Calculated properties

formula, case, functional, remark, result
"Zr(NEtMe)4 adsorbed on Si(100)-(2×1), with one Cl on each dimer atom", "molecular adsorption, coverage 0.42 nm⁻²", rev-vdW-DF2//r2SCAN+rVV10, "not checked against measurements; the gap nearly closes, so it's sensitive to the cell and method", "electronic adsorption energy ΔE_ads, exothermic negative -0.59 eV"
IrI3* on Al/Ir-terminated IrAl(110), -, r2SCAN+rVV10//rev-vdW-DF2, "the same calculation in rev-vdW-DF2 missed its lab check; some starts fell apart, so it may be short-lived", adsorbate binding energy (negative = attractive) -6.32 eV; formation energy referenced to solid Ir and gas-phase HI and H2 -4.34 eV
AlMe3 adsorbed on bare hexagonal La2O3(0001), "molecular adsorption, coverage 0.83 nm⁻²", RPA@PBEsol//r2SCAN+rVV10, "not checked against measurements; counts from the monomer, though the vapour can be largely dimers", "electronic adsorption energy ΔE_ads, exothermic negative -2.28 eV"
"MoO2Cl2 on OH/H-terminated Ge(100)-(2×1), one of each per dimer, with the OH groups all on one side of the dimer row", "molecular adsorption, coverage 0.78 nm⁻²", ωB97M-V//r2SCAN+rVV10, not checked against measurements, "electronic adsorption energy ΔE_ads, exothermic negative -1.17 eV"
pyridine adsorbed on bare Cu2O(111), "molecular adsorption, coverage 0.81 nm⁻²", HSE06-D3//r2SCAN+rVV10, -, "electronic adsorption energy ΔE_ads, exothermic negative -1.92 eV"
Hacac adsorbed on Ru(0001), Hacac: acetylacetone (enol), optB88-vdW//rev-vdW-DF2, the same calculation in rev-vdW-DF2 missed its lab check, "adsorbate binding energy (negative = attractive) -1.73 eV; formation energy (gas-phase references: CH4, H2O, H2) 3.49 eV"
"SiH2(NEt2)2 adsorbed on chlorinated monoclinic HfO2(-111), with 2.3 terminal Cl and 6.9 bridging Cl per nm²", "molecular adsorption, coverage 0.57 nm⁻²", HSE06-D3//r2SCAN+rVV10, not checked against measurements, "electronic adsorption energy ΔE_ads, exothermic negative -0.86 eV"
"HCHO on clean NiSi(010) (Pnma setting, b the shortest axis)", "molecular adsorption, coverage 0.89 nm⁻²", rev-vdW-DF2, "not checked against measurements; the thin slab distorts; the surface is metastable, as it has a lower form", "electronic adsorption energy ΔE_ads, exothermic negative -2.42 eV"